| compound | system | method | Hirshfeld charge on the Ti atom [e] | Hirshfeld spin population on the Ti atom |
|---|---|---|---|---|
| gaseous Ti(vinyl)(NMe2)3⁺ | doublet, rearranged, cation of: tris(dimethylamido)(vinyl)titanium | ωB97X-D3(BJ) | 0.49 | -0.01 |